Simulation summary

Si dangling bond (backed by two O and one Si) with P in place of the Si near the interface of SiO2 on Si(110), 1.4 angstroms inside the SiO$_2$ (amorphous) from interface 1; HISS (remark: one site in one model; not checked against measurements); passivation reaction energy (negative if exothermic) exchanging atoms with black P and Si (Fermi level at mid-gap of Si): 0.64 eV
Si dangling bond (backed by two Si and one Ge) with P in place of the Si near the interface of HfO2/SiO2 on Si0.75Ge0.25(001) strained to Si, 0.5 Å into the Si$_{0.75}$Ge$_{0.25}$ from interface 1, its upper (001) face against SiO$_2$; hybrid DFT (HSE06) (remark: one site in one model; not checked against measurements); passivation reaction energy (negative if exothermic) exchanging atoms with black P and Si (Fermi level at mid-gap of Si0.75Ge0.25): -1.26 eV
a Si dangling bond (backed by two Si and one O) with P in place of the Si near the interface of HfO2/SiO2 on Si(001), 0.5 Å into the Si from interface 4, the lower (001) face of Si against SiO2; hybrid DFT (HSE06) (remark: one site in one model; not checked against measurements); passivation reaction energy (negative if exothermic) exchanging atoms with black P and Si (Fermi level at mid-gap of Si): -0.43 eV